Simulation summary

GW (G0W0@HSE06) gives Cu<sub>2</sub>Ga<sub>2</sub>SO<sub>3</sub> [Cm, no. 8] a computed band gap of 1.99 eV.